{"formula": "Sc2NSe", "sg": "R-3m", "case": "(11-20) surface", "xc": "r2SCAN", "ΔE_ads of undissociated NH3 at the r²SCAN level [eV]": -1.18}
{"formula": "Hf5TiC6", "sg": "P-3m1", "case": "(01-14) surface", "xc": "r2SCAN", "ΔE_ads of undissociated NH3 at the r²SCAN level [eV]": -0.95}
{"formula": "EuO", "sg": "Fm-3m", "case": "(100) surface", "xc": "r2SCAN", "ΔE_ads of undissociated NH3 at the r²SCAN level [eV]": -0.61}
{"formula": "Zr5C4N", "sg": "R-3m", "case": "(10-110) surface", "xc": "r2SCAN", "ΔE_ads of undissociated NH3 at the r²SCAN level [eV]": -0.89}
{"formula": "ZnGa2SiAs4", "sg": "I-42m", "case": "(102)-oriented surface", "xc": "r2SCAN", "ΔE_ads of undissociated NH3 at the r²SCAN level [eV]": -1.55}
{"formula": "CaCu5-type SrCu5", "sg": "P6/mmm", "case": "(0001)-oriented surface", "xc": "r2SCAN", "ΔE_ads of undissociated NH3 at the r²SCAN level [eV]": -0.62}
{"formula": "TiNb2O6", "sg": "P42/mnm", "case": "(100) surface", "xc": "r2SCAN", "ΔE_ads of undissociated NH3 at the r²SCAN level [eV]": -1.32}
{"formula": "Co3Ga", "sg": "P63/mmc", "case": "(10-10) surface", "xc": "r2SCAN", "ΔE_ads of undissociated NH3 at the r²SCAN level [eV]": -0.62}
{"formula": "HfNbO4 (hafnium niobium oxide)", "sg": "P21/c", "case": "(21-1)-oriented surface", "xc": "r2SCAN", "ΔE_ads of undissociated NH3 at the r²SCAN level [eV]": -1.32}
{"formula": "Sr2Ca4PbSiO2", "sg": "I4/mmm", "case": "(100)-oriented surface", "xc": "r2SCAN", "ΔE_ads of undissociated NH3 at the r²SCAN level [eV]": -0.78}
{"formula": "antifluorite dimagnesium germanide", "case": "(111)-oriented surface", "xc": "r2SCAN", "ΔE_ads of undissociated NH3 at the r²SCAN level [eV]": -0.93}
{"formula": "Sr2Ca2YbC3P2", "sg": "Pnma", "case": "(010) surface", "xc": "r2SCAN", "ΔE_ads of undissociated NH3 at the r²SCAN level [eV]": -1.13}
{"formula": "YMgNi4", "sg": "F-43m", "case": "(111) surface", "xc": "r2SCAN", "ΔE_ads of undissociated NH3 at the r²SCAN level [eV]": -0.95}
{"formula": "ScSe (scandium monoselenide)", "sg": "P63/mmc", "case": "(10-10)-oriented surface", "xc": "r2SCAN", "ΔE_ads of undissociated NH3 at the r²SCAN level [eV]": -1.08}
{"formula": "CaCoSi2", "sg": "Pbcm", "case": "(010) surface", "xc": "r2SCAN", "ΔE_ads of undissociated NH3 at the r²SCAN level [eV]": -0.76}
{"formula": "Fe14GaSi (iron gallium silicide)", "sg": "P4/mmm", "case": "(001)-oriented surface", "xc": "r2SCAN", "ΔE_ads of undissociated NH3 at the r²SCAN level [eV]": -0.76}
{"formula": "K5Tl3O", "sg": "Immm", "case": "(100) surface", "xc": "r2SCAN", "ΔE_ads of undissociated NH3 at the r²SCAN level [eV]": -0.48}
{"formula": "ordered Hf0.5Ti0.5C", "sg": "R-3m", "case": "(10-14)-oriented surface", "xc": "r2SCAN", "ΔE_ads of undissociated NH3 at the r²SCAN level [eV]": -0.91}
{"formula": "CaSn intermetallic", "sg": "Cmcm", "case": "(010)-oriented surface", "xc": "r2SCAN", "ΔE_ads of undissociated NH3 at the r²SCAN level [eV]": -0.78}
{"formula": "PrCoSn2 intermetallic", "sg": "P21/m", "case": "(100)-oriented surface", "xc": "r2SCAN", "ΔE_ads of undissociated NH3 at the r²SCAN level [eV]": -0.89}
{"formula": "Ga4Al12SiAs15", "sg": "I-43m", "case": "(110)-oriented surface", "xc": "r2SCAN", "ΔE_ads of undissociated NH3 at the r²SCAN level [eV]": -1.56}
{"formula": "Sr2LaIn5As6 (strontium lanthanum indium arsenide)", "sg": "P3m1", "case": "(11-20)-oriented surface", "xc": "r2SCAN", "ΔE_ads of undissociated NH3 at the r²SCAN level [eV]": -1.08}
{"formula": "Al2BiSb", "sg": "I-42d", "case": "(110) surface", "xc": "r2SCAN", "ΔE_ads of undissociated NH3 at the r²SCAN level [eV]": -1.38}
{"formula": "Ti5TaC6 (titanium tantalum carbide)", "sg": "C2/m", "case": "(131)-oriented surface", "xc": "r2SCAN", "ΔE_ads of undissociated NH3 at the r²SCAN level [eV]": -0.91}